Q: What does DFT-PBE give for Ge3Si3N8 in R3 (on the lattice of Hf3Si3N8)?
A: The lowest Γ-point phonon frequency excluding acoustic modes (imaginary reported as negative) is 149.6 cm⁻¹.

Task: estimate the MACE-MPA-0 (machine-learned potential) result for Zr$_{2}$Si$_{3}$O$_{10}$ in C2, #5.
Answer: lowest Γ-point phonon frequency excluding acoustic modes (imaginary reported as negative) 30.45 cm⁻¹

Q: What does DFT-PBE give for ordered Ge$_{0.75}$Si$_{0.25}$ in P$\bar{6}$m2, #187 (+2% strain applied along the [0001] axis)?
A: The lowest Γ-point phonon frequency excluding acoustic modes (imaginary reported as negative) is 51.44 cm⁻¹.

Task: estimate the MACE-MPA-0 (machine-learned potential) result for a freestanding sheet of GeBi$_{2}$Te$_{4}$ (under an in-plane biaxial strain of -1.6%).
Answer: lowest Γ-point phonon frequency excluding acoustic modes (imaginary reported as negative) 25.48 cm⁻¹

Task: estimate the DFT-PBEsol result for ordered Ge$_{0.25}$Si$_{0.75}$ in P3m1, #156 (+3% isotropic strain within the (0001) plane).
Answer: lowest Γ-point phonon frequency excluding acoustic modes (imaginary reported as negative) 82.69 cm⁻¹

Q: What does DFT-PBEsol give for titania in P3$_{2}$21, #154?
A: The lowest Γ-point phonon frequency excluding acoustic modes (imaginary reported as negative) is 16.33 cm⁻¹.

Q: What does PBE+D3(BJ) give for α-stannous oxide (+1.2% isotropic strain within the (001) plane)?
A: The lowest Γ-point phonon frequency excluding acoustic modes (imaginary reported as negative) is 107.2 cm⁻¹.

Task: estimate the DFT-PBE result for HfNiGe in F$\bar{4}$3m, #216 (-1% isotropic strain within the (001) plane).
Answer: lowest Γ-point phonon frequency excluding acoustic modes (imaginary reported as negative) 186.2 cm⁻¹

Q: What does DFT-r2SCAN give for TiSiC$_{2}$ in P3m1, #156 ((0001) biaxial strain, ε$_{∥}$ = +2%, ε$_{⊥}$ = 0)?
A: The lowest Γ-point phonon frequency excluding acoustic modes (imaginary reported as negative) is 78.75 cm⁻¹, the average high-frequency dielectric constant is 11.22 and the directionally averaged long-wavelength refractive index is 3.349.

Q: What does PET-OMat-S+D3(BJ) (machine-learned potential) give for SnPtS$_{4}$ in C2/m, #12?
A: The lowest Γ-point phonon frequency excluding acoustic modes (imaginary reported as negative) is 47.12 cm⁻¹.

Q: What does DFT-PBE give for In$_{4}$TeSe$_{2}$S in Fmm2, #42?
A: The lowest Γ-point phonon frequency excluding acoustic modes (imaginary reported as negative) is -36.78 cm⁻¹.

Q: What does DFT (LDA) give for ordered In$_{0.5}$Ga$_{0.5}$N in P3m1, #156?
A: The lowest Γ-point phonon frequency excluding acoustic modes (imaginary reported as negative) is 106.0 cm⁻¹.

Task: estimate the PET-MAD-S 1.6 (machine-learned potential) result for ScAuC in P63mc.
Answer: lowest Γ-point phonon frequency excluding acoustic modes (imaginary reported as negative) -570.5 cm⁻¹

Q: What does PBE+D3(BJ) give for hexagonal lanthanum(III) oxide?
A: The lowest Γ-point phonon frequency excluding acoustic modes (imaginary reported as negative) is 101.5 cm⁻¹.

Task: estimate the EAM (force field) result for FeCoNi in I4mm, #107.
Answer: lowest Γ-point phonon frequency excluding acoustic modes (imaginary reported as negative) 180.3 cm⁻¹

Q: What does DFT-PBE give for Ba$_{2}$ZrPbO$_{6}$ in P4/mmm, #123?
A: The lowest Γ-point phonon frequency excluding acoustic modes (imaginary reported as negative) is 65.05 cm⁻¹.

Task: estimate the PET-MAD-S 1.6 (machine-learned potential) result for InN in F-43m (+1% biaxial strain in the (111) plane).
Answer: lowest Γ-point phonon frequency excluding acoustic modes (imaginary reported as negative) 446.8 cm⁻¹

Q: What does r2SCAN+rVV10 give for ordered W$_{0.75}$Mo$_{0.25}$S$_{2}$ in P$\bar{6}$m2, #187?
A: The lowest Γ-point phonon frequency excluding acoustic modes (imaginary reported as negative) is 17.50 cm⁻¹.

Q: What does SevenNet-0 (machine-learned potential) give for Pb2Hg2SeSTe2 in Pmm2?
A: The lowest Γ-point phonon frequency excluding acoustic modes (imaginary reported as negative) is 10.35 cm⁻¹.

Task: estimate the PET-OMat-S (machine-learned potential) result for PtNiGeSi in Pm, #6.
Answer: lowest Γ-point phonon frequency excluding acoustic modes (imaginary reported as negative) 68.76 cm⁻¹

Task: estimate the MACE-MPA-0 (machine-learned potential) result for RuCoSi$_{4}$ in R$\bar{3}$m, #166 (remark: doubtful: it relaxed to a cell whose proportions differ from the given one's by over 8%).
Answer: lowest Γ-point phonon frequency excluding acoustic modes (imaginary reported as negative) 85.93 cm⁻¹

Task: estimate the DFT-PBEsol result for WMoN2 in P-3m1.
Answer: lowest Γ-point phonon frequency excluding acoustic modes (imaginary reported as negative) 141.2 cm⁻¹

Q: What does DFT-PBE give for ordered Ga$_{0.5}$Al$_{0.5}$Bi in P$\bar{4}$m2, #115 (+2% strain applied along the [001] axis)?
A: The lowest Γ-point phonon frequency excluding acoustic modes (imaginary reported as negative) is 35.63 cm⁻¹.

Task: estimate the DFT-PBEsol result for LiPbSi in P6$_{3}$/mmc, #194.
Answer: lowest Γ-point phonon frequency excluding acoustic modes (imaginary reported as negative) 39.74 cm⁻¹

Task: estimate the DFT-PBEsol result for disilicon dinitride oxide in Cmc2$_{1}$, #36 (-1.2% isotropic strain within the (010) plane).
Answer: lowest Γ-point phonon frequency excluding acoustic modes (imaginary reported as negative) 185.3 cm⁻¹

Q: What does DFT-r2SCAN give for SnSi$_{5}$Ge$_{6}$ in C2, #5?
A: The lowest Γ-point phonon frequency excluding acoustic modes (imaginary reported as negative) is 81.82 cm⁻¹.

Q: What does PET-OMat-S (machine-learned potential) give for YFeTe3 in Pm-3m?
A: The lowest Γ-point phonon frequency excluding acoustic modes (imaginary reported as negative) is -119.7 cm⁻¹.

Q: What does DFT-PBEsol give for Si2GeSn in P-4m2 (-0.5% biaxial strain in the (110) plane)?
A: The lowest Γ-point phonon frequency excluding acoustic modes (imaginary reported as negative) is 69.09 cm⁻¹.

Task: estimate the DFT-PBEsol result for potassium wolframate in C2/m, #12 (+1.6% isotropic strain within the (001) plane).
Answer: lowest Γ-point phonon frequency excluding acoustic modes (imaginary reported as negative) 30.27 cm⁻¹

Task: estimate the PET-OMAD-S (machine-learned potential) result for zircon-type yttrium orthophosphate.
Answer: lowest Γ-point phonon frequency excluding acoustic modes (imaginary reported as negative) 109.9 cm⁻¹

Task: estimate the DFT-PBE result for MgZnSe2 in P3m1 (+2.25% uniaxial strain along [11-20]).
Answer: lowest Γ-point phonon frequency excluding acoustic modes (imaginary reported as negative) 53.42 cm⁻¹, average high-frequency dielectric constant 5.893 and directionally averaged long-wavelength refractive index 2.428

Q: What does MACE-MPA-0 (machine-learned potential) give for TaCrMoC$_{3}$ in P3m1, #156?
A: The lowest Γ-point phonon frequency excluding acoustic modes (imaginary reported as negative) is -39.31 cm⁻¹.